First-principles data

A Zn atom (bonded to 4 O; 2.67 Å from the defect) at interstitial H (charge -1; as H on metal; nearest metals Zn at 1.6 Å, In at 2.1 Å, Zn at 2.6 Å, Zn at 2.7 Å and Zn at 3.1 Å) in amorphous oxide with a metal composition of In:Ga:Zn = 3:1:2 was studied in DFT (r2SCAN) (remark: not checked against measurements; a learned potential made the glass; usually not the lowest form at this charge; without the cell's charged background, about 0.2 eV higher per unit of positive charge; with the core hole its sign may differ), where its initial-state Zn 1s binding-energy shift (relative to its element's mean in the defect-free film) equals -0.10 eV and its initial-state Zn 1s binding-energy shift (relative to the same atom without the defect) equals -0.02 eV.